DFT results

Q: What does HSE06@PBE give for a 2D form of ordered Sb2Se1.5Te1.5?
A: The E_vac − E_CBM is 4.46 eV.

Q: What does LDA give for Hf2ZrTiSi4 (#6) (+1.5% equibiaxial strain in (001))?
A: The electronic DOS in a window of about ±0.2 eV centered on the Fermi energy is 0.283 states/eV per atom.

Q: What does PBE+D3(BJ) give for SrAl3Ga (#67)?
A: The electronic DOS in a window of about ±0.4 eV centered on the Fermi energy is 0.255 states/eV per atom.

Task: estimate the vdW-DF-cx result for BaAlSiH (P3m1).
Answer: compression modulus 51 GPa